{"compound": "monoclinic InAu₂Ag₂", "space_group": "No. 15", "method": "r2SCAN", "G-modulus [GPa]": 22, "Young's modulus [GPa]": 62}
{"compound": "cubic CoRh₂O₄ (cobalt rhodite)", "space_group": "No. 227", "method": "r2SCAN", "G-modulus [GPa]": 63, "Young's modulus [GPa]": 170}
{"compound": "tetragonal AuNb₂Ta", "space_group": "No. 131", "method": "r2SCAN", "G-modulus [GPa]": 73, "Young's modulus [GPa]": 196}
{"compound": "rhombohedral Ho₄SeS₂", "space_group": "No. 166", "method": "r2SCAN", "G-modulus [GPa]": 45, "Young's modulus [GPa]": 113}
{"compound": "tetragonal Hg₂Sr₃", "space_group": "No. 127", "method": "r2SCAN", "G-modulus [GPa]": 9, "Young's modulus [GPa]": 23}
{"compound": "tetragonal Th₅Ge₄S", "space_group": "No. 87", "method": "r2SCAN", "G-modulus [GPa]": 52, "Young's modulus [GPa]": 132}
{"compound": "Ca4MnFe3O10", "space_group": "P21/c", "method": "r²SCAN+U", "G-modulus [GPa]": 58, "Young's modulus [GPa]": 151}
{"compound": "alpha-V₄As₃", "space_group": "No. 63", "method": "r2SCAN", "G-modulus [GPa]": 81, "Young's modulus [GPa]": 191}